Computed values

At the transition-state theory on r2SCAN+rVV10 level, the reaction Mg-O + NH3 → Mg-NH2 + H-O of one molecule with one Mg-O bond in CaMgSi2O6 in the amorphous state (one representative 1.99 Å Mg–O bond, attacked Mg bonded to 5 O, leaving O bonded to 1 Si, 1 Mg and 1 Ca at 101° and 114° to the bond) (remark: not checked against measurements; a learned potential made the glass; other bonds change too; may be several orders of magnitude too high; the search is unsure in glasses with a metal; the product is barely a minimum; no tunnelling or back reaction) shows a log10 of the rate per bond in s⁻¹ (in equilibrium with the gas at 1 bar, 25 °C) of -26.7.
According to DFT (r2SCAN), Al_Y in cubic Y2O3 in Ia-3, #206 (charge -1, C1 but nearly C2 symmetry, local vibrational mode: the only one found about its light atoms, mostly of atoms other than the defect's Al) (remark: may lie within the host's longitudinal optical band) has a share of the mode's kinetic energy (on an O 1.85 Å from the defect's Al, the higher in share of 2 such) of 0.17, a share of the mode's kinetic energy (on a nearby O, the higher in share of 2 such) of 0.12, a share of the mode's kinetic energy (on a nearby O, the lower in share of 2 such) of 0.12, a share of the mode's kinetic energy (on the defect's Al) of 0.09 and a share of the mode's kinetic energy (on an O 1.85 Å from the defect's Al, the lower in share of 2 such) of 0.05.